Computed values

## perovskite strontium hafnium sulfide (space group No. 62), (100)-oriented surface, top layer 2 S, then Sr, from the bulk band edges
DFT (r2SCAN) results
E_vac − E_CBM: 4.6 eV

## cubic Cd4TeSe3 (space group No. 215), (210)-oriented surface, top layer half a layer of Se, then Cd
r2SCAN+rVV10 results
surface energy: 0.7 J/m2

## In2VO5 (space group Pna21), (100) surface, ending in O over In, O, O and InV
r2SCAN+U results
change in distance of the outermost O atoms from the slab midplane on relaxation: 0.03 Å

## monoclinic Rb2Ni(SeO4)2·6H2O (space group No. 14), (100)-oriented surface, top layer O, then O and RbH3
r2SCAN+U results
change in distance of the outermost O atoms from the slab midplane on relaxation: -0.11 Å

## orthorhombic Ti2GeSi3 (space group No. 20), neutral V(Si) center, 4b site (0, 0.09, 0.25), under Si-rich conditions
DFT (r2SCAN) results
E_form: 2.1 eV

## monoclinic ZnPdGaO4 (space group No. 12), (001)-oriented surface, top layer half a layer of Ga, then Zn
DFT (r2SCAN) results
work function Φ: 5.4 eV

## KCu3Te2 (space group C2/m), F on Te's site, site 4i at 0.48 0 0.75
r2SCAN with HSE06 band edges results
(+1/−1) transition level above the valence band: 0.23 eV
(+1/−1) transition level below the conduction band: 1.13 eV

## tetragonal Ti2FePtSb2 (space group No. 122), O(Sb) center
r2SCAN with HSE06 band edges results
number of unpaired electrons in the +1 charge state: 2
number of unpaired electrons in the 0 charge state: 1
number of unpaired electrons in the -3 charge state: 0.00

## hexagonal La5Si3O13 (space group No. 176), (10-11)-oriented surface, top layer half a layer of O, then La, O, half a layer of O and LaSiO
DFT (r2SCAN) results
change in distance of the outermost O atoms from the slab midplane on relaxation: -0.18 Å

## tetragonal Cu2ScO4 (space group No. 88), (101)-oriented surface, top layer O, then O and 3 Cu, from the bulk band edges
hybrid DFT (HSE06) results
ionisation energy: 8.2 eV

## monoclinic Y4Fe3B6 (space group No. 12), (110)-oriented surface, top layer Y, then 2 B and Fe
DFT (r2SCAN) results
work function Φ: 3.0 eV

## o-MoRuP, (100)-oriented surface, top layer P, then Ru
DFT (r2SCAN) results
surface energy: 2.3 J/m2

## Sr0.095Ba0.905TiO3 (space group No. 221), random solid solution
DFT (r2SCAN) results
remark: The cell didn't keep the structure that is given, since the atoms of one kind of site moved 0.14 Å together, so its values are those of a distorted form
formation energy from the elements: -3.4 eV per atom

## cubic Ta4Ni2N (space group No. 227), neutral V(N) center, N-rich limit
DFT (r2SCAN) results
unrelaxed E_form: 4.41 eV
variation of the total magnetic moment: 0.0 μB

## Ta0.75V1.25O5 (space group C2/c), random alloy
hybrid DFT (HSE06) results
calculated SOC-corrected band gap: 3.06 eV

## orthorhombic SrCuScSe2S (space group No. 63), H(i) center, defect formation energy minimized over growth conditions
r2SCAN with HSE06 band edges results
E_f(q = +1, E_F = E_VBM): 1.26 eV
E_f(q = 0, E_F = E_VBM): 2.51 eV
E_f(q = -1, E_F = E_VBM): 3.52 eV

## rhombohedral BaTa2O3(PO4)2 (space group No. 166), (11-20)-oriented surface, top layer half a layer of O, then BaTa2O5P2, from the bulk band edges
DFT (r2SCAN) results
ionisation energy: 6.8 eV

## alpha-platinum(IV) oxide (space group No. 186), vanadium substituting for platinum
r2SCAN+rVV10 with HSE06 band edges results
full width at half maximum of the emission band at 300 K for hole capture at charge -1: 0.30 eV

## Cu3PSe4 (space group Pmn21), N on Se's site, site 2a at 0 0.15 0.62, in the growth that favours it most
r2SCAN with HSE06 band edges results
defect formation energy E^f for a mid-gap Fermi level: 1.59 eV

## monoclinic CaTi2F10 (space group No. 5), (001)-oriented surface, top layer half a layer of F, then F and TiF, from the bulk band edges
DFT (r2SCAN) results
E_vac − E_CBM: 5.6 eV

## monoclinic tungsten dioxide, (100)-oriented surface, top layer O, then W, from the bulk band edges
r2SCAN+U results
ionisation energy: 4.7 eV

## cubic LaCu7O12 (space group No. 204), (100)-oriented surface, top layer half a layer of O, then 2 O and 4 Cu and, on the other side, top layer half a layer of O, then LaCu3O4
DFT (r2SCAN) results
avg. surface energy γ_s: 1.44 J/m2
tensile surface stress averaged over both faces and all in-plane directions: 1.5 N/m

## orthorhombic tantalum(V) nitride (space group No. 63), Co(Ta) center, Wyckoff 4c, x = 0, y = 0.2, z = 0.25
r2SCAN with HSE06 band edges results
remark: further charges may be stable
no-phonon line energy for electron trapping by the defect in charge state -1: 1.29 eV
structural relaxation energy after a defect of charge -1 captures an electron: 0.61 eV
mean phonon energy ħω for electron capture at q = -1: 64 meV
lower bound on the Huang–Rhys factor S for electron capture in charge state -1: 9.4
classical electron capture barrier for charge state -1: 0.19 eV
emission peak energy for radiative electron capture in charge state -1: 0.68 eV

## orthorhombic aluminium tantalate (space group No. 60), Al(Ta) center
hybrid DFT (HSE06) results
(0/−1) acceptor level above the valence band: 1.03 eV
(0/−1) acceptor level below the conduction band: 3.93 eV
(−1/−2) double acceptor level above the valence band: 1.25 eV
(−1/−2) double acceptor level below the conduction band: 3.71 eV

## 4H-silicon carbide, F(C)-Ge(Si)
DFT (r2SCAN) results
metastable (+3/+2) triple donor level above the valence band: 0.58 eV
metastable (+2/+1) double donor level above the valence band: 0.45 eV

## BaB12H12 (space group P31c), neutral B vacancy, site 6c at 0.21 0.7 0.26, B-rich
DFT (r2SCAN) results
E_form: 3.9 eV

## orthorhombic CeZn3 (space group No. 62), (100)-oriented surface, top layer Zn, then Zn and CeZn
DFT (r2SCAN) results
magnetization integrated within the sphere around each topmost Ce atom: 1.07 μB

## hexagonal Hf3Al3C5 (space group No. 194), (0001)-oriented surface, top layer AlC, then Al
DFT (r2SCAN) results
work function Φ: 4.3 eV

## ferroelectric orthorhombic hafnium dioxide, Zr(Hf)-O(i)
PBE0 results
remark: the host may rearrange around Zr_Hf–O_i(+2)
(+2/0) transition level above the valence band: 1.27 eV

## monoclinic lanthanum oxyorthosilicate (space group No. 15), (20-1)-oriented surface, top layer half a layer of O, then O
DFT (r2SCAN) results
surface energy: 0.8 J/m2

## monoclinic Mg2MnTe3 (space group No. 9), (010)-oriented surface, top layer Mg2Te2, then MgMnTe2, from the bulk band edges
hybrid DFT (HSE06) results
E_vac − E_CBM: 3.0 eV

## chalcopyrite silver aluminum diselenide (space group No. 122), (101)-oriented surface, top layer Se, then Al, from the bulk band edges
DFT (r2SCAN) results
E_vac − E_CBM: 4.3 eV